First-principles data

## m-HfO2, Rh in an interstitial position (Rh_i), net spin 1 μB at charge +2 and 0 μB at charge +1
r2SCAN meta-GGA results
remark: such values missed their lab check
Franck–Condon relaxation energy in charge state +2 after a vertical transition from charge state +1: 0.85 eV
electron–phonon coupling strength (Huang–Rhys factor) in charge state +2, from the geometry of charge state +1: 24
effective phonon energy ħΩ in charge state +2, along the +2/+1 configuration coordinate: 28 meV
Franck–Condon relaxation energy in charge state +1 after a vertical transition from charge state +2: 0.93 eV
electron–phonon coupling strength (Huang–Rhys factor) in charge state +1, from the geometry of charge state +2: 24
effective phonon energy ħΩ in charge state +1, along the +2/+1 configuration coordinate: 31 meV

## Si-I, As-vacancy complex (AsSi–VSi), net spin 1 μB at charge 0 and 0 μB at charge -1
HSE06 hybrid DFT results
remark: the spin is unsure; such values missed their lab check
Franck–Condon relaxation energy in charge state 0 after a vertical transition from charge state -1: 0.30 eV
electron–phonon coupling strength (Huang–Rhys factor) in charge state 0, from the geometry of charge state -1: 18
effective phonon energy ħΩ in charge state 0, along the 0/-1 configuration coordinate: 16 meV
Franck–Condon relaxation energy in charge state -1 after a vertical transition from charge state 0: 0.27 eV
electron–phonon coupling strength (Huang–Rhys factor) in charge state -1, from the geometry of charge state 0: 17
effective phonon energy ħΩ in charge state -1, along the 0/-1 configuration coordinate: 16 meV

## β-Si3N4, Fe in an interstitial position (Fe_i), net spin 2 μB at charge -2 and 1 μB at charge -3
r2SCAN meta-GGA results
remark: the same atoms are lower as another defect; may be a broken-symmetry spin state; such values missed their lab check
Franck–Condon relaxation energy in charge state -2 after a vertical transition from charge state -3: 1.00 eV
electron–phonon coupling strength (Huang–Rhys factor) in charge state -2, from the geometry of charge state -3: 25
effective phonon energy ħΩ in charge state -2, along the -2/-3 configuration coordinate: 34 meV
Franck–Condon relaxation energy in charge state -3 after a vertical transition from charge state -2: 0.90 eV
electron–phonon coupling strength (Huang–Rhys factor) in charge state -3, from the geometry of charge state -2: 20
effective phonon energy ħΩ in charge state -3, along the -2/-3 configuration coordinate: 37 meV

## α-quartz SiO2, Cr on the Si site (CrSi), net spin 3 μB at charge -1 and 4 μB at charge -2, in a metastable form at charge -2
HSE06 hybrid DFT results
remark: such values missed their lab check
Franck–Condon relaxation energy in charge state -1 after a vertical transition from charge state -2: 1.50 eV
electron–phonon coupling strength (Huang–Rhys factor) in charge state -1, from the geometry of charge state -2: 41
effective phonon energy ħΩ in charge state -1, along the -1/-2 configuration coordinate: 30 meV
Franck–Condon relaxation energy in charge state -2 after a vertical transition from charge state -1: 1.44 eV
electron–phonon coupling strength (Huang–Rhys factor) in charge state -2, from the geometry of charge state -1: 40
effective phonon energy ħΩ in charge state -2, along the -1/-2 configuration coordinate: 30 meV

## wurtzite GaN [P63mc], interstitial Mo, net spin 3 μB at charge +3 and 2 μB at charge +2
HSE06 hybrid DFT results
remark: such values missed their lab check
Franck–Condon relaxation energy in charge state +3 after a vertical transition from charge state +2: 0.72 eV
electron–phonon coupling strength (Huang–Rhys factor) in charge state +3, from the geometry of charge state +2: 20
effective phonon energy ħΩ in charge state +3, along the +3/+2 configuration coordinate: 31 meV
Franck–Condon relaxation energy in charge state +2 after a vertical transition from charge state +3: 0.70 eV
electron–phonon coupling strength (Huang–Rhys factor) in charge state +2, from the geometry of charge state +3: 20
effective phonon energy ħΩ in charge state +2, along the +3/+2 configuration coordinate: 30 meV